DFT results

r2SCAN predicts that Te substituting for Sb (site 3 of 3) in Ga3PSb2 (Pmm2) (1 in 8) (remark: doubtful) has a substitutional energy of 0.29 eV. v2-sregTM predicts that MgZnAl4O8 (Amm2, orthorhombic) has a conduction-band effective mass of 0.39 mₑ. r2SCAN gives FeCo5Al4 (P4/mmm) a transverse sound velocity v_t of the polycrystalline aggregate of 3.158 km s⁻¹ and an elastic-constant Debye temperature T_D of 467.8 K. HSE06 gives a neutral Sn monovacancy (V_{Sn}) in CsKZnSn (Ama2, orthorhombic) (supercell size: 32 atoms) a calculated largest spacing between adjacent energy levels near the Fermi level of 0.581 eV and a calculated gap between the highest occupied and lowest unoccupied levels of 0.300 eV. MACE-MPA-0 (machine-learned potential) gives LiNbWO6(100) surface (P-42_1m, tetragonal) (9.4 Å thick film) a specific surface energy of 0.64 J m-2. HSE06 gives a (110) film of TiNb (about 14 Å thick, with Ta for the outermost Nb) a calculated band gap E_g of 0.00 eV. HSE06 predicts that Rh5AgIn4(101) surface (P4/mmm, tetragonal) (12.5 Å thick film) (remark: doubtful: it includes the strain energy of another functional's geometry) has a specific surface energy of 1.87 J m-2. HSE06 predicts that TiVGe(001) surface (I4/mmm, tetragonal) (20.8 Å thick film) has a work function Φ of 3.47 eV.